Simulation summary

cubic Ta$_{6}$WSi in Pm-3, cubic by LDA -> N(E) within ~0.2 eV of E$_{F}$ 0.787 states/eV per atom
tetragonal ordered Cs$_{0.5}$K$_{1.5}$S in I-42d, tetragonal by r2SCAN -> average volume per atom 37 Å³ per atom